First-principles data

rev-vdW-DF2 run on elementary step SiHCH2CHCH2* + * → SiCH2CHCH2* + H* on CoSi2(111) with Si termination finished: Si-H distance in the transition state (breaking bond) = 1.94 Å, magnitude of the transition state's imaginary frequency (rigid slab) = 927 cm-1, net Bader charge on the adsorbate in the transition state = -0.34 e, zero-point correction to the forward barrier = -0.09 eV
rev-vdW-DF2 run on elementary step SiH2I2* + * → SiHI2* + H* on Mo3Si(110) with Si termination (remark: it probably has a faster way to split) finished: Si-H distance in the transition state (breaking bond) = 2.18 Å, magnitude of the transition state's imaginary frequency (rigid slab) = 521 cm-1, net Bader charge on the adsorbate in the transition state = -0.56 e, zero-point correction to the forward barrier = -0.06 eV
rev-vdW-DF2 run on the reaction SiH4* + F* → SiH3* + HF* on Si-terminated tetragonal WSi2(112) finished: Si-H distance in the transition state (breaking bond) = 1.87 Å, H-F distance in the transition state (forming bond) = 1.26 Å, magnitude of the transition state's imaginary frequency (rigid slab) = 1070 cm-1, net Bader charge on the adsorbate in the transition state = -0.49 e, zero-point correction to the forward barrier = -0.09 eV
rev-vdW-DF2 run on Si3H8(a) → SiH3SiHSiH3(a) + H(a) on Si-terminated C54-TiSi2(111) with 8.8 atoms/nm² of predeposited Si, 1.36 nm² surface supercell finished: Si-H distance in the transition state (breaking bond) = 1.66 Å, magnitude of the transition state's imaginary frequency (rigid slab) = 163 cm-1, net Bader charge on the adsorbate in the transition state = -0.13 e, zero-point correction to the forward barrier = -0.08 eV
rev-vdW-DF2 run on MoSi2(112) surface reaction SiH4* → SiH3* + H* (tetragonal structure, Si-terminated slab, 16.9 at./nm² of preadsorbed Si), 1.24 nm² surface supercell (remark: the layer has a lower arrangement that the search missed; the surface itself rearranges; counts from the reactant's rearranged layer) finished: Si-H distance in the transition state (breaking bond) = 1.62 Å, magnitude of the transition state's imaginary frequency (rigid slab) = 311 cm-1, net Bader charge on the adsorbate in the transition state = -0.11 e, zero-point correction to the forward barrier = -0.06 eV
rev-vdW-DF2 run on SiHCH2CHCH2* → SiCH2CHCH2* + H* on Ni/Si-terminated NiSi(111) (remark: the saddle is mainly another motion than the bond's breaking) finished: Si-H distance in the transition state (breaking bond) = 1.57 Å, magnitude of the transition state's imaginary frequency (rigid slab) = 104 cm-1, net Bader charge on the adsorbate in the transition state = -1.11 e, zero-point correction to the forward barrier = -0.07 eV
rev-vdW-DF2 run on SiHOH(a) → SiOH(a) + H(a) on the Mo(111) facet finished: Si-H distance in the transition state (breaking bond) = 1.80 Å, magnitude of the transition state's imaginary frequency (rigid slab) = 437 cm-1, net Bader charge on the adsorbate in the transition state = -0.72 e, zero-point correction to the forward barrier = -0.04 eV
rev-vdW-DF2 run on the reaction SiH2N(C(CH3)(NCH3))(CH3)* → SiHN(C(CH3)(NCH3))(CH3)* + H* on Si-terminated NiSi2(111) finished: Si-H distance in the transition state (breaking bond) = 1.69 Å, magnitude of the transition state's imaginary frequency (rigid slab) = 615 cm-1, net Bader charge on the adsorbate in the transition state = -0.27 e, zero-point correction to the forward barrier = -0.06 eV